## monoclinic TaRuSr₂O₆ (C2/m, No. 12)
r²SCAN results
Curie temperature: 268 K
mean field temperature: 344 K
Curie Weiss temperature: 344 K
magnon bandwidth: 274 meV

## orthorhombic vanadium(III) oxyfluoride (VOF) (Pnma, No. 62)
r²SCAN+U results
Curie temperature: 32 K
mean field temperature: 65 K
Curie Weiss temperature: 65 K
magnon bandwidth: 33 meV
experiment: VOF (rutile, P42/mnm): Curie-Weiss temperature -10 K

## tetragonal Ru₄MnTi₅ (P4/mmm, No. 123)
r²SCAN results
Curie temperature: 448 K
mean field temperature: 811 K
Curie Weiss temperature: 811 K
magnon bandwidth: 404 meV

## tetragonal NiCrTi₂ (P4/mmm, No. 123)
r²SCAN results
Curie temperature: 557 K
mean field temperature: 806 K
Curie Weiss temperature: 806 K
magnon bandwidth: 450 meV

## monoclinic MnLiF₄ (P2₁/c, No. 14)
r²SCAN+U results
Curie temperature: 5.7 K
mean field temperature: 8.9 K
Curie Weiss temperature: 8.9 K
magnon bandwidth: 2.1 meV
spin wave stiffness: 2.3 meV Å²
exchange stiffness: 0.06 pJ/m
experiment: Curie-Weiss temperature -10 K (approximate value, sample not quite pure)

## monoclinic IrLaBa₂O₆ (C2/m, No. 12)
r²SCAN results
Curie temperature: 246 K
mean field temperature: 314 K
Curie Weiss temperature: 314 K
magnon bandwidth: 113 meV

## CaPtSbO6 (P-31c)
r²SCAN results
Curie temperature: 166 K
mean field temperature: 229 K
Curie Weiss temperature: 229 K
magnon bandwidth: 178 meV

## tetragonal NiCa₂O₄ (I4/mmm, No. 139)
r²SCAN results
Curie temperature: 77 K
mean field temperature: 159 K
Curie Weiss temperature: 159 K
magnon bandwidth: 517 meV

## Cr2TiO5 (Cmcm)
r²SCAN+U results
Curie temperature: 87 K
mean field temperature: 132 K
Curie Weiss temperature: 132 K
magnon bandwidth: 42 meV
spin wave stiffness: 39 meV Å²
exchange stiffness: 1.0 pJ/m

## monoclinic RuCdCsCl₆ (C2, No. 5)
r²SCAN+rVV10 results
Curie temperature: 3.7 K
mean field temperature: 8.6 K
Curie Weiss temperature: 8.6 K
magnon bandwidth: 8.4 meV

## monoclinic SnTiCsCl₆ (C2, No. 5)
r²SCAN+U+rVV10 results
Curie temperature: 0.74 K
mean field temperature: 1.2 K
Curie Weiss temperature: 1.2 K
magnon bandwidth: 1.4 meV
spin wave stiffness: 3.3 meV Å²
exchange stiffness: 0.00 pJ/m

## A-site-ordered perovskite Ru₄Cu₃NaO₁₂
r²SCAN results
Curie temperature: 300 K
mean field temperature: 484 K
Curie Weiss temperature: 118 K
magnon bandwidth: 433 meV

## orthorhombic MoMgCsF₆ (Imma, No. 74)
r²SCAN+U results
Curie temperature: 1.2 K
mean field temperature: 4.3 K
Curie Weiss temperature: 4.3 K
magnon bandwidth: 1.4 meV
spin wave stiffness: 0.79 meV Å²
exchange stiffness: 0.01 pJ/m

## rhombohedral CrKF₆ (R3̄, No. 148)
r²SCAN+U results
Curie temperature: 1.4 K
mean field temperature: 1.9 K
Curie Weiss temperature: 1.9 K
magnon bandwidth: 1.7 meV
spin wave stiffness: 4.2 meV Å²
exchange stiffness: 0.02 pJ/m

## hexagonal In₃Y₅La (P6₃/mcm, No. 193)
r²SCAN results
Curie temperature: 86 K
mean field temperature: 277 K
Curie Weiss temperature: 277 K
magnon bandwidth: 155 meV

## cubic NiCoSc₂ (Fm3̄m, No. 225)
r²SCAN results
Curie temperature: 546 K
mean field temperature: 638 K
Curie Weiss temperature: 638 K
magnon bandwidth: 545 meV